Within HSE, Ti6AlSnC2 (#225) (remark: doubtful: it includes the strain energy of another functional's geometry) is found to have a formation energy of -0.68 eV/atom.

Within HSE, LiAuCl2 (#166) (remark: doubtful) is found to have a hole mass (harmonic mean over directions) of 2.607 m_e.